Calculated properties

| crystal | space group | system | theory | remark | result |
|---|---|---|---|---|---|
| NaAgIn₂Se₄ | I4̄ | 1/1 superlattice | r2SCAN | - | cell volume per atom 29.3 Å³ per atom |
| molybdenum(IV) telluride | - | sheet, parallel-stacked bilayer with Te in the hollow position | HSE06@PBE | - | calculated E_gap 1.43 eV |
| ordered Mo₀.₅W₀.₅B₂ | P3̄m1 | 4/4 superlattice | WC | - | density of states within about 0.4 eV of the Fermi energy 0.289 states/eV per atom |
| HfSSe | C2/m | - | rev-vdW-DF2 | - | calculated E_gap 0.43 eV |
| ZrBr2Cl2 | P2 | 2 + 2 superlattice | PBE+D3(BJ) | - | mean nearest-neighbour distance of Cl 2.418 Å; mean nearest-neighbour distance of Br 2.564 Å |
| vanadium(IV) telluride | - | sheet, untwisted bilayer, Te over a subsurface Te site of the other layer | PBE+D3(BJ) | - | total magnetic moment per atom 0.21 μ_B/atom |
| TaSe2 | - | sheet, two layers, parallel, Se over Se | PBE | - | density of states within about 0.2 eV of the Fermi energy 0.796 states/eV per atom |
| PdPtGeSi | Pm | 1/1 superlattice | PBE | - | ΔHf -0.53 eV/atom |
| NiBr2 | - | sheet, two layers, parallel, Br over Ni | PBE | - | electron affinity (EA) 5.17 eV |
| SbTaC₂ | P6₃mc | - | PBE+D3(BJ) | - | calculated E_gap 0.00 eV |
| Pb2Sn2S2TeSe | Pm | 1 + 1 superlattice | PET-MAD-S 1.6 (machine-learned potential) | - | Voigt–Reuss–Hill shear modulus 11.05 GPa; polycrystalline Young's modulus (Hill) 28.35 GPa |
| CsSnClIBr | Pmmm | 1/1 superlattice | r2SCAN | doubtful: it includes the strain energy of another functional's geometry | ΔHf -1.37 eV/atom |
| TaNb5C3N3 | P31m | 1 + 1 superlattice | PBE | doubtful: it includes the strain energy of another functional's geometry | ΔHf -0.90 eV/atom |
| Co₂NiPtGe₂Si₂ | P4mm | 2/2 superlattice | PBEsol | doubtful | density of states within about 0.4 eV of the Fermi energy 0.511 states/eV per atom; spin polarization near the Fermi level -10.47 % |
| dibismuth tritelluride | - | sheet | HSE06 | - | ionisation energy 5.74 eV |
| ZrTaN₂ | C2/m | - | PET-OMAD-S (machine-learned potential) | - | ΔHf -1.63 eV/atom |